First-principles data

With PBEsol+DMFT, we obtain for Mg₂Cu₃S₄Te in R3m, No. 160 (uniaxial [0001] strain of -3%) a largest paramagnetic-state d-shell local moment at long times of 0.042 μ_B, a largest instantaneous d-shell magnetic moment of 0.538 μ_B and a quasiparticle mass enhancement of 1.030.
With PBEsol+DMFT, we obtain for ZrTaNb₂N₄ in P4mm, No. 99 a largest paramagnetic-state d-shell local moment at long times of 0.107 μ_B and a largest instantaneous d-shell magnetic moment of 1.595 μ_B.
With PBEsol+DMFT, we obtain for D019 Fe3Sn in P63/mmc (+1% uniaxial strain along [1-100], other dimensions held) a largest paramagnetic-state d-shell local moment at long times of 1.930 μ_B, a largest instantaneous d-shell magnetic moment of 2.406 μ_B and a quasiparticle mass enhancement of 5.220.
With PBEsol+DMFT, we obtain for C40 CrSi₂ in P6₂22, No. 180 a largest paramagnetic-state d-shell local moment at long times of 0.063 μ_B and a largest instantaneous d-shell magnetic moment of 1.807 μ_B.